Simulation summary

With PBEsol on rescaled r2SCAN geometries, we obtain for a free-standing 1.1 nm thick (100) film of CuAl2 in I4/mcm (11 atomic layers, both faces Al-terminated and cut 1.09 Å above the next Al layer) (remark: this method missed its lab check on elements' work functions) a Φ of 4.46 eV.
With r2SCAN + Boltzmann transport with a constant mean free path, we obtain for Ca6Cu2Sn7 in C2/m (r2SCAN structure, axes b < c < a) (remark: not checked against measurements) a transverse orbital magnetoresistance Δρ/ρ at Bλ = 100 T nm (averaged over three axes) of 3.6 %, a transverse orbital magnetoresistance Δρ/ρ at Bλ = 1000 T nm (averaged over three axes) of 89 %, an orbital Δρ/ρ (B ∥ I, three-axis average, Bℓ = 100 T nm) of 1.8 % and an orbital Δρ/ρ (B ∥ I, three-axis average, Bℓ = 1000 T nm) of 24 %.
With RPBE on rescaled rev-vdW-DF2 geometries, we obtain for Cu substituting for one Rh atom at a depth of 4.0 Å in Rh(110) (remark: the same calculation in rev-vdW-DF2 missed its lab check on pure metals) a Cu_Rh defect formation energy with chemical potentials from solid Cu and solid Rh of 0.25 eV and an energy change on moving the impurity to this site from an equivalent site 5.2 Å below the surface of 0.00 eV.
Calculations on a substrate-free Hf0.5Zr0.5O2 film 8 cation layers thick, cut parallel to the (110) plane of the monoclinic P21/c crystal (alternating Hf/Zr layers, coverage of 4 H2O per 38 Å² surface cell on each side) with LDA on r2SCAN+rVV10 geometries (remark: not checked against measurements; some molecules are loosely bound and turn easily; sensitive to the arrangement of H) yield an absolute vacuum-level difference between the two surfaces of 0.09 eV.
Calculations on polar Pca2₁ Hf0.5Zr0.5O2 containing Ba on 6.25% of cation sites together with compensating O-site vacancies on 3.12% of O sites (at zero stress, single quasirandom Hf15Zr15Ba2O62 supercell without domain walls, tensor axes: 1 long axis, 3 along P (P = 0 in fluorite)) with r2SCAN (remark: not checked against measurements) yield a stiffness coefficient C44 of 85 GPa, a stiffness coefficient C55 of 73 GPa and a stiffness coefficient C66 of 99 GPa.
With r2SCAN+rVV10, we obtain for NH/fluorinated m-HfO2(-111) (18.3 F nm⁻²) (molecularly adsorbed at 0.76 per nm²) (remark: the surface is metastable, as it has a lower form; a bond of the surface opens) a deformation energy of the substrate of 2.09 eV, an adsorbate contribution to the deformation energy of 0.01 eV, an interaction energy between the deformed adsorbate and the deformed surface of -3.58 eV, a nonlocal dispersion component of E_ads of 0.06 eV, a zero-point vibrational energy difference upon adsorption of 0.24 eV and a highest adsorbate harmonic frequency of 3428 cm⁻¹.
Calculations on the gas-phase reaction SiMe3(NMe2) + H2O → SiMe3(OH) + HNMe2 with transition-state theory on r2SCAN-D4//PBE0-D3(BJ) (remark: not checked against measurements; the barrier from the reactants' complex may be much higher) yield a log10 of the rate per molecule in s⁻¹ at a co-reactant partial pressure of 100 Pa and 200 °C of -6.2, a log10 of the rate per molecule in s⁻¹ at a co-reactant partial pressure of 100 Pa and 300 °C of -4.8 and a log10 of the rate per molecule in s⁻¹ at a co-reactant partial pressure of 100 Pa and 400 °C of -3.8.
Calculations on the reaction CH3C(C)CH* → CH3CC* + CH* on Al/Sc-terminated Al3Sc(111) with rev-vdW-DF2 (remark: not checked against measurements) yield a ΔrE for separately adsorbed species of 0.69 eV.
With r2SCAN+rVV10, we obtain for O2 on GaN(0001) with the top Ga atoms 75% OH- and 25% H2O-covered (molecularly adsorbed at 0.95 per nm²) (remark: not checked against measurements; the slab has an unscreened polarization field; the surface is metastable, as it has a lower form) an adsorption energy (negative if bound) of -0.13 eV.
Calculations on aqueous-phase H2O2 oxidation of the Ge-H bond in the GeH(GeH3)2-H cluster model of Ge (1 further explicit water, etchant at 1 mol/L, one-step oxidation) with r2SCAN-D4/SMD//B3LYP-D4 (remark: this method missed its lab check) yield a ΔG of the reactant complex vs. separated reactants (25 °C) of 28.6 kJ mol⁻¹, a ΔGTS vs. isolated reactants (Ge–O + H–O formation, Ge–H + O–O scission, T = 25 °C) of 86.9 kJ mol⁻¹ and a ΔG of the product complex vs. separated reactants (25 °C) of -332.5 kJ mol⁻¹.
With HSE06 on r2SCAN geometries, we obtain for an O atom (bonded to 2 Ga and 1 Zn; 2.49 Å from the defect) at an O vacancy holding two H (charge 0; as two H on metals; the missing O was bonded to 3 Ga; nearest metals Ga at 1.9 Å, Ga at 2.0 Å, Ga at 2.4 Å, Ga at 3.3 Å and Ga at 3.4 Å) in a-GaZnO (Ga:Zn = 2:1) (remark: such values missed their lab check; a learned potential made the glass) a ¹⁷O quadrupolar coupling constant C_Q of 5.98 MHz.
Calculations on a C atom (bonded to 3 H and N; one of 6 alike) of intact adsorbed HfCp(NMe2)3 on bare RuAl(110) (coverage 1.00 per nm²) with RPBE ΔSCF on r2SCAN+rVV10 geometries (remark: its lab check passed, but had no case like this; partly dissociated, with a bond stretched by over 18%; at best metastable, as a reacted form is lower) yield a C 1s core-level binding energy relative to EF (calibrated against one experimental peak) of 285.46 eV.
With ωB97X-D3(BJ), we obtain for gaseous MoBr(CO)4⁺ (singlet, cation of: bromotetracarbonylmolybdenum) (remark: a ground state's spin is unsure) a largest ∠C–Mo–C of 120 °.
With r2SCAN, we obtain for an O atom (bonded to 2 Ga and 1 Zn; 3.73 Å from the defect) at an O vacancy (charge 0; the missing O was bonded to 1 In and 1 Ga; nearest metals Ga at 1.6 Å, In at 1.7 Å, Ga at 2.8 Å, Zn at 3.0 Å and Ga at 3.7 Å) in amorphous In-Ga-Zn oxide (In:Ga:Zn = 1:4:1) (remark: such values missed their lab check; a learned potential made the glass) a ¹⁷O quadrupolar coupling constant C_Q of 4.82 MHz and a quadrupole asymmetry parameter η of 0.56.
Calculations on the gas-phase formation of MoO2ClI and SiH2ClI from MoO2Cl2 and SiH2I2 via ligand exchange with ωB97X-D3(BJ) yield a length of the first reactant's molybdenum–chlorine bond undergoing reaction of 2.24 Å, a Mo–Cl Mayer bond order in the first reactant (reacting bond) of 1.00, a Hirshfeld partial charge on the Mo atom of the first reactant of 0.89 e, a r(Si-I) for the reacting bond of reactant 2 of 2.41 Å, a Si-I Mayer BO (reacting bond, reactant 2) of 1.18 and a Hirshfeld charge on Si in the second reactant of 0.24 e.
With r2SCAN+rVV10, we obtain for bis(ethylcyclopentadienyl)ruthenium adsorbed on a full inhibitor layer of aniline (bound by aniline + OH* → C6H6N* + H2O; 4.5 per nm²) on OH-terminated amorphous Al2O3 (7.2 OH nm⁻²) (1.11 nm² surface unit cell) (remark: not checked against measurements; one patch of a glass that a learned potential made; the slab has a lower form) an E_ads of the molecule (negative = bound) of -0.69 eV.